DFT results

Compound; Case; Method; Remark; O 1s BE shift (initial state only) vs. mean O BE of the defect-free film [eV]; Initial-state ΔBE(O 1s) vs. the same atom without the defect [eV]
low-density amorphous InGaZnO4 (4.75 g/cm³); "O atom (bonded to 1 In, 1 Ga and 1 Zn; 2.96 Å from the defect) at an O vacancy holding one H (charge +1; as H on metal; the missing O was bonded to 2 In, 1 Ga and 1 Zn; nearest metals Zn at 2.1 Å, Ga at 2.2 Å, In at 2.6 Å, In at 2.7 Å and Ga at 3.3 Å)"; r²SCAN; "not checked against measurements; a learned potential made the glass; without the cell's charged background, about 0.2 eV higher per unit of positive charge; with the core hole its sign may differ"; -0.08; 0.07